First-principles data

## InGaZnO₄ in the amorphous phase, Ga atom (with a share of the trapped electrons; neighbours O at 1.88, 1.99, 2.09 and 2.11 Å; nearest metal Zn at 2.41 Å; 4.67 Å from the defect) at interstitial H (charge -1; as a hydroxyl; nearest metals Zn at 2.5 Å, Zn at 2.6 Å, In at 2.6 Å, In at 2.8 Å and Ga at 2.9 Å)
r2SCAN results
remark: a learned potential made the glass; metals trap two of the electrons, and in HSE06 such forms are almost never as stable as charge +1; includes a lasting rearrangement of the glass
gain of s electrons in the atom's sphere (relative to the same atom without the defect): 0.12

## amorphous In-Ga-Zn oxide (In:Ga:Zn = 3:1:2), In atom (with a share of the trapped electrons; neighbours O at 2.13, 2.17, 2.39 and 2.42 Å; nearest metal Zn at 2.63 Å; 2.0 Å from the defect) at an O vacancy (charge 0; the missing O was bonded to 3 In and 1 Zn; nearest metals Zn at 1.5 Å, In at 2.0 Å, In at 2.4 Å, In at 2.7 Å and In at 3.4 Å)
r2SCAN results
remark: a learned potential made the glass; includes a lasting rearrangement of the glass
gain of s electrons in the atom's sphere (relative to the same atom without the defect): 0.18

## amorphous indium gallium zinc oxide with an atomic ratio of In:Ga:Zn = 4:2:3, In atom (with a share of the trapped electrons; neighbours O at 2.08, 2.20, 2.34 and 2.37 Å; nearest metal In at 2.94 Å; 1.63 Å from the defect) at an O vacancy (charge 0; the missing O was bonded to 3 In; nearest metals In at 1.6 Å, In at 2.0 Å, In at 2.2 Å, Ga at 3.0 Å and Zn at 3.2 Å)
r2SCAN results
remark: a learned potential made the glass
gain of s electrons in the atom's sphere (relative to the same atom without the defect): 0.13

## amorphous In-Ga-Zn oxide (In:Ga:Zn = 2:1:1), Ga atom (with a share of the trapped electrons; neighbours O at 1.87, 1.90 and 1.98 Å; nearest metal In at 2.75 Å; 1.54 Å from the defect) at an O vacancy (charge 0; the missing O was bonded to 1 In, 1 Ga and 1 Zn; nearest metals Ga at 1.5 Å, In at 1.7 Å, Zn at 2.0 Å, Ga at 3.1 Å and Zn at 3.5 Å)
r2SCAN results
remark: a learned potential made the glass
gain of s electrons in the atom's sphere (relative to the same atom without the defect): 0.07

## amorphous indium zinc oxide with an atomic In:Zn ratio of 1:3, Zn atom (with a share of the trapped electrons; neighbours O at 1.95, 1.97 and 2.10 Å; nearest metal Zn at 2.37 Å; 2.16 Å from the defect) at interstitial H (charge -1; as a hydroxyl; nearest metals Zn at 2.0 Å, Zn at 2.2 Å, Zn at 2.6 Å, In at 2.6 Å and Zn at 2.7 Å)
r2SCAN results
remark: a learned potential made the glass; it may ionize in a larger cell; metals trap two of the electrons, and in HSE06 such forms are almost never as stable as charge +1
gain of s electrons in the atom's sphere (relative to the same atom without the defect): 0.10

## amorphous indium zinc oxide with an atomic In:Zn ratio of 1:2, In atom (with a share of the trapped electrons; neighbours O at 2.13, 2.14, 2.25 and 2.31 Å; nearest metal In at 3.00 Å; 4.82 Å from the defect) at an O vacancy holding one H (charge -1; as H on metal; the missing O was bonded to 2 In and 2 Zn; nearest metals Zn at 1.9 Å, Zn at 2.0 Å, In at 2.2 Å, In at 2.4 Å and Zn at 3.3 Å)
r2SCAN results
remark: a learned potential made the glass; it may ionize in a larger cell; metals trap two of the electrons, and in HSE06 such forms are almost never as stable as charge +1
gain of s electrons in the atom's sphere (relative to the same atom without the defect): 0.14

## amorphous gallium zinc oxide with an atomic Ga:Zn ratio of 1:1, Zn atom (with a share of the trapped electrons; neighbours O at 2.00, 2.09 and 2.10 Å; nearest metal Zn at 2.50 Å; 4.71 Å from the defect) at interstitial H (charge -1; as a hydroxyl; nearest metals Ga at 2.3 Å, Zn at 2.5 Å, Zn at 2.8 Å, Zn at 2.9 Å and Zn at 3.0 Å)
r2SCAN results
remark: a learned potential made the glass; metals trap two of the electrons, and in HSE06 such forms are almost never as stable as charge +1; includes a lasting rearrangement of the glass
gain of s electrons in the atom's sphere (relative to the same atom without the defect): 0.07

## amorphous In-Ga-Zn oxide (In:Ga:Zn = 1:1:2), In atom (with a share of the trapped electrons; neighbours O at 2.10, 2.15 and 2.23 Å; nearest metal Zn at 2.78 Å; 1.76 Å from the defect) at an O vacancy (charge 0; the missing O was bonded to 1 In and 2 Zn; nearest metals In at 1.8 Å, Zn at 1.8 Å, Zn at 2.2 Å, Zn at 2.8 Å and In at 3.4 Å)
r2SCAN results
remark: a learned potential made the glass
gain of s electrons in the atom's sphere (relative to the same atom without the defect): 0.14

## amorphous indium zinc oxide with an atomic In:Zn ratio of 1:5, Zn atom (with a share of the trapped electrons; neighbours O at 1.90 and 2.08 Å; nearest metal Zn at 2.73 Å; 2.59 Å from the defect) at an O vacancy holding one H (charge -1; as H on metal; the missing O was bonded to 4 Zn; nearest metals Zn at 1.8 Å, Zn at 1.9 Å, Zn at 2.4 Å, Zn at 2.6 Å and Zn at 3.2 Å)
r2SCAN results
remark: a learned potential made the glass; it may ionize in a larger cell; metals trap two of the electrons, and in HSE06 such forms are almost never as stable as charge +1
gain of s electrons in the atom's sphere (relative to the same atom without the defect): 0.17

## amorphous indium gallium zinc oxide with an atomic ratio of In:Ga:Zn = 2:1:2, Zn atom (with a share of the trapped electrons; neighbours O at 2.01 and 2.02 Å; nearest metal In at 2.87 Å; 1.52 Å from the defect) at an O vacancy (charge 0; the missing O was bonded to 2 In, 1 Ga and 1 Zn; nearest metals Zn at 1.5 Å, In at 1.9 Å, Ga at 2.5 Å, In at 2.6 Å and Zn at 3.1 Å)
r2SCAN results
remark: a learned potential made the glass
gain of s electrons in the atom's sphere (relative to the same atom without the defect): 0.09

## amorphous indium gallium zinc oxide with an atomic ratio of In:Ga:Zn = 1:1:4, In atom (with a share of the trapped electrons; neighbours O at 2.06, 2.21, 2.29 and 2.31 Å; nearest metal Zn at 2.61 Å; 2.68 Å from the defect) at interstitial H (charge -1; as a hydroxyl; nearest metals Zn at 2.4 Å, Zn at 2.6 Å, Zn at 2.6 Å, Ga at 2.7 Å and In at 2.7 Å)
r2SCAN results
remark: a learned potential made the glass; the structure isn't a minimum in HSE06; it may ionize in a larger cell; metals trap two of the electrons, and in HSE06 such forms are almost never as stable as charge +1
gain of s electrons in the atom's sphere (relative to the same atom without the defect): 0.16

## amorphous indium zinc oxide with an atomic In:Zn ratio of 5:1, In atom (with a share of the trapped electrons; neighbours O at 2.16, 2.19 and 2.25 Å; nearest metal In at 3.01 Å; 1.9 Å from the defect) at an O vacancy (charge 0; the missing O was bonded to 3 In; nearest metals In at 1.9 Å, In at 2.5 Å, In at 2.5 Å, In at 3.1 Å and In at 3.3 Å)
r2SCAN results
remark: a learned potential made the glass; it may ionize in a larger cell
gain of s electrons in the atom's sphere (relative to the same atom without the defect): 0.22

## amorphous indium gallium zinc oxide with an atomic ratio of In:Ga:Zn = 2:3:1, In atom (with a share of the trapped electrons; neighbours O at 2.15, 2.17, 2.18, 2.22 and 2.31 Å; nearest metal Ga at 2.84 Å; 2.53 Å from the defect) at an O vacancy holding one H (charge -1; as H on metal; the missing O was bonded to 1 In and 2 Ga; nearest metals Ga at 1.6 Å, Ga at 2.2 Å, In at 2.5 Å, Ga at 2.7 Å and Ga at 3.5 Å)
r2SCAN results
remark: a learned potential made the glass; it may ionize in a larger cell; metals trap two of the electrons, and in HSE06 such forms are almost never as stable as charge +1
gain of s electrons in the atom's sphere (relative to the same atom without the defect): 0.06

## amorphous gallium zinc oxide with an atomic Ga:Zn ratio of 1:2, Zn atom (with a share of the trapped electrons; neighbours O at 2.07, 2.07 and 2.15 Å; nearest metal Ga at 2.39 Å; 3.21 Å from the defect) at an O vacancy holding one H (charge -1; as H on metal; the missing O was bonded to 2 Ga and 2 Zn; nearest metals Ga at 1.8 Å, Zn at 2.6 Å, Zn at 2.8 Å, Zn at 3.3 Å and Zn at 3.4 Å)
r2SCAN results
remark: a learned potential made the glass; metals trap two of the electrons, and in HSE06 such forms are almost never as stable as charge +1; includes a lasting rearrangement of the glass
gain of s electrons in the atom's sphere (relative to the same atom without the defect): 0.09

## amorphous indium gallium oxide with an atomic In:Ga ratio of 1:2, In atom (with a share of the trapped electrons; neighbours O at 2.06, 2.18, 2.21 and 2.35 Å; nearest metal In at 2.77 Å; 3.78 Å from the defect) at interstitial H (charge -1; as a hydroxyl; nearest metals Ga at 2.3 Å, Ga at 2.5 Å, In at 2.7 Å, Ga at 2.9 Å and In at 3.1 Å)
r2SCAN results
remark: a learned potential made the glass; metals trap two of the electrons, and in HSE06 such forms are almost never as stable as charge +1
gain of s electrons in the atom's sphere (relative to the same atom without the defect): 0.11

## amorphous indium gallium zinc oxide with an atomic ratio of In:Ga:Zn = 3:1:1, In atom (with a share of the trapped electrons; neighbours O at 2.13, 2.14, 2.34 and 2.39 Å; nearest metal Ga at 2.68 Å; 1.66 Å from the defect) at an O vacancy (charge 0; the missing O was bonded to 1 In and 2 Ga; nearest metals Ga at 1.6 Å, In at 1.7 Å, Ga at 2.4 Å, Zn at 2.6 Å and In at 3.4 Å)
r2SCAN results
remark: a learned potential made the glass
gain of s electrons in the atom's sphere (relative to the same atom without the defect): 0.12

## amorphous indium gallium zinc oxide with an atomic ratio of In:Ga:Zn = 1:3:2, In atom (with a share of the trapped electrons; neighbours O at 2.27, 2.31, 2.38 and 2.49 Å; nearest metal Ga at 2.88 Å; 3.28 Å from the defect) at an O vacancy holding one H (charge -1; as H on metal; the missing O was bonded to 3 Ga and 1 Zn; nearest metals Ga at 2.0 Å, Ga at 2.2 Å, Ga at 2.4 Å, Zn at 2.4 Å and Ga at 3.0 Å)
r2SCAN results
remark: a learned potential made the glass; it may ionize in a larger cell; metals trap two of the electrons, and in HSE06 such forms are almost never as stable as charge +1; includes a lasting rearrangement of the glass
gain of s electrons in the atom's sphere (relative to the same atom without the defect): 0.28

## amorphous indium gallium zinc oxide with an atomic ratio of In:Ga:Zn = 1:4:1, In atom (with a share of the trapped electrons; neighbours O at 2.10, 2.13 and 2.59 Å; nearest metal In at 2.88 Å; 2.77 Å from the defect) at interstitial H (charge -1; as a hydroxyl; nearest metals Ga at 2.6 Å, In at 2.7 Å, In at 2.8 Å, In at 2.9 Å and Zn at 2.9 Å)
r2SCAN results
remark: a learned potential made the glass; metals trap two of the electrons, and in HSE06 such forms are almost never as stable as charge +1; includes a lasting rearrangement of the glass
gain of s electrons in the atom's sphere (relative to the same atom without the defect): 0.28

## amorphous indium gallium oxide with an atomic In:Ga ratio of 3:1, In atom (with a share of the trapped electrons; neighbours O at 2.07, 2.14 and 2.15 Å; nearest metal In at 2.87 Å; 1.81 Å from the defect) at an O vacancy (charge 0; the missing O was bonded to 4 In; nearest metals In at 1.8 Å, In at 2.2 Å, In at 2.3 Å, In at 2.4 Å and Ga at 3.6 Å)
r2SCAN results
remark: a learned potential made the glass
gain of s electrons in the atom's sphere (relative to the same atom without the defect): 0.12

## amorphous indium gallium oxide with an atomic In:Ga ratio of 2:1, In atom (with a share of the trapped electrons; neighbours O at 2.07, 2.18, 2.27 and 2.62 Å; nearest metal In at 2.78 Å; 2.53 Å from the defect) at interstitial H (charge -1; as a hydroxyl; nearest metals Ga at 2.4 Å, In at 2.5 Å, Ga at 2.6 Å, In at 2.6 Å and In at 2.7 Å)
r2SCAN results
remark: a learned potential made the glass; metals trap two of the electrons, and in HSE06 such forms are almost never as stable as charge +1
gain of s electrons in the atom's sphere (relative to the same atom without the defect): 0.17

## amorphous gallium zinc oxide with an atomic Ga:Zn ratio of 1:5, Zn atom (with a share of the trapped electrons; neighbours O at 1.91, 2.05 and 2.37 Å; nearest metal Zn at 2.50 Å; 2.4 Å from the defect) at interstitial H (charge -1; as a hydroxyl; nearest metals Zn at 2.3 Å, Zn at 2.4 Å, Ga at 2.5 Å, Zn at 2.5 Å and Zn at 2.6 Å)
r2SCAN results
remark: a learned potential made the glass; it may ionize in a larger cell; metals trap two of the electrons, and in HSE06 such forms are almost never as stable as charge +1; includes a lasting rearrangement of the glass
gain of s electrons in the atom's sphere (relative to the same atom without the defect): 0.09

## amorphous indium gallium zinc oxide with an atomic ratio of In:Ga:Zn = 4:1:1, In atom (with a share of the trapped electrons; neighbours O at 2.09, 2.09 and 2.11 Å; nearest metal Ga at 2.61 Å; 2.21 Å from the defect) at an O vacancy holding one H (charge -1; as H on metal; the missing O was bonded to 3 In and 1 Ga; nearest metals In at 2.2 Å, In at 2.2 Å, Ga at 2.6 Å, In at 2.9 Å and In at 3.0 Å)
r2SCAN results
remark: a learned potential made the glass; metals trap two of the electrons, and in HSE06 such forms are almost never as stable as charge +1; includes a lasting rearrangement of the glass
gain of s electrons in the atom's sphere (relative to the same atom without the defect): 0.11

## amorphous indium gallium oxide with an atomic In:Ga ratio of 1:1, In atom (with a share of the trapped electrons; neighbours O at 2.17, 2.21, 2.23 and 2.29 Å; nearest metal In at 2.87 Å; 1.83 Å from the defect) at an O vacancy (charge 0; the missing O was bonded to 2 In and 1 Ga; nearest metals In at 1.6 Å, In at 1.8 Å, Ga at 2.2 Å, Ga at 3.6 Å and Ga at 3.7 Å)
r2SCAN results
remark: a learned potential made the glass
gain of s electrons in the atom's sphere (relative to the same atom without the defect): 0.11

## amorphous Ga-Zn oxide (Ga:Zn = 5:1), Ga atom (with a share of the trapped electrons; neighbours O at 1.86, 1.88 and 1.98 Å; nearest metal Ga at 2.38 Å; 1.7 Å from the defect) at an O vacancy holding one H (charge -1; as H on metal; the missing O was bonded to 2 Ga and 2 Zn; nearest metals Ga at 1.4 Å, Ga at 1.7 Å, Ga at 2.1 Å, Ga at 3.0 Å and Ga at 3.6 Å)
r2SCAN results
remark: a learned potential made the glass; metals trap two of the electrons, and in HSE06 such forms are almost never as stable as charge +1
gain of s electrons in the atom's sphere (relative to the same atom without the defect): 0.14